Simulation summary

Task: estimate the r²SCAN result for cubic Cs2KYCl6 (cesium potassium yttrium chloride) [No. 225].
Answer: net magnetic moment 0.00 μB per atom

Task: estimate the r²SCAN0 result for triclinic RbYCl4 (rubidium yttrium chloride) [No. 2].
Answer: volume 33.0 Å³ per atom

Task: estimate the r²SCAN result for Cu2ZnB2S5 [P1].
Answer: density 4.12 g/cm³, energy above competing phases 38 meV/atom and cohesive energy 4.16 eV/atom

Q: What does r²SCAN give for tetragonal CaVN2 (calcium vanadium nitride) [No. 129]?
A: The density is 3.87 g/cm³, the cohesive energy is 5.38 eV/atom and the states at Fermi level is 0.05 per eV per atom.